[ωB97X-D3(BJ)] gas-phase protonolysis TS for SiI3OCH3 + HI → SiI4 + CH3OH, singlet reaction channel: Si-O distance (breaking bond) = 1.80 Å, Mayer bond order for the Si-O bond being cleaved = 0.82, H-I distance (breaking bond) = 2.11 Å, Mayer bond order for the H-I bond being cleaved = 0.34, d(Si–I) of the forming bond = 2.99 Å, MBO of the forming Si–I bond = 0.50
[ωB97X-D3(BJ)] gas-phase reaction SiBr2(OCH3)2 + CH3OH → SiBr(OCH3)3 + HBr: length of the newly formed Si–O bond in the first product = 1.62 Å, Si–O Mayer bond order in the first product (new bond) = 1.26, net atomic charge of Si in the first product by Hirshfeld partitioning = 0.50 e, length of the newly formed H–Br bond in the second product = 1.42 Å, H-Br Mayer BO (bond formed, product 2) = 0.99
[B3LYP-D4/C-PCM] first TS in the aqueous-phase, H3PO4-promoted hydrolysis of the Si-O bond of SiGe modeled as the cluster SiH(GeH3)2-OH, 3 further explicit waters, etchant at 1 mol/L, associative path; at this point: Si-O forms and 2 H transfers: r(Si–O_leaving) = 1.831 Å, unsigned wavenumber of the imaginary mode = 347 cm⁻¹, incipient Si–O bond length = 2.254 Å, bond angle between the attacking and departing groups = 172 deg
[B3LYP-D4/C-PCM] the second transition state in the aqueous cleavage of the Si-O bond of Si(OH)2-O in the ring Si(OH)2O(SiH2O) (a cluster model of strained SiO2) by HO2⁻ (keeping its O-O bond), 3 further explicit waters, etchant at 1 mol/L, associative path; at this point: Si-O breaks: r(Si–O_leaving) = 2.160 Å, unsigned wavenumber of the imaginary mode = 167 cm⁻¹
[ωB97X-D3(BJ)] the transition state of the gas-phase protolysis Si(OCH3)4 + CH3CH2OH → Si(OCH2CH3)(OCH3)3 + CH3OH, singlet path: Si-O distance (breaking bond) = 1.87 Å, Mayer bond order for the Si-O bond being cleaved = 0.75, H-O distance (breaking bond) = 1.13 Å, Mayer bond order for the H-O bond being cleaved = 0.56, d(Si–O) of the forming bond = 1.84 Å, MBO of the forming Si–O bond = 0.72
[B3LYP-D4/C-PCM] third saddle point along the reaction coordinate for Si–O cleavage by OH⁻ in water (SiO2 modeled as a SiF3-OSi(OH)3 cluster), 1 further explicit water, etchant at 1 mol/L, associative path; at this point: Si-O breaks and H transfer: r(Si–O_leaving) = 2.033 Å, unsigned wavenumber of the imaginary mode = 1176 cm⁻¹
[B3LYP-D4/C-PCM] second saddle point on the path by which water cleaves the Si–O bond of the SiO2 model compound SiF3-OSiH3 in aqueous solution, 2 further explicit waters, in pure water, associative path; at this point: H transfer: r(Si–O_leaving) = 1.641 Å, unsigned wavenumber of the imaginary mode = 76 cm⁻¹
[B3LYP-D4/C-PCM] second transition state in the aqueous cleavage of the Si-O bond of SiF3-OSn(OH)3 (a cluster model of a silicate of Sn) by HF2⁻, 3 further explicit waters, etchant at 1 mol/L, associative path; at this point: 2 H transfers: r(Si–O_leaving) = 1.662 Å, unsigned wavenumber of the imaginary mode = 664 cm⁻¹
[B3LYP-D4/C-PCM] Int2 of Si-O bond breaking in Si(OSiH3)(OH)F-OSiH3 by H3PO4/H3O⁺ in aqueous solution (cluster model of SiO2), 3 further explicit waters, etchant at 1 mol/L, its parts already together, associative path; at this point: adduct: r(Si–O_leaving) = 1.981 Å